cubic diamond (C), substitutional vanadium, charge -1, spin 1, about Td symmetry, nucleus: C with 4 C at 1.54 Å, 3.56 Å from the atom with the most spin, mean of 6 alike | HSE06 | ¹³C isotropic hyperfine parameter a_iso: 0.01 MHz | b(¹³C) (where A∥ = a + 2b): 0.46 MHz | integrated spin magnetization in the atom's Voronoi volume: 0.000 electrons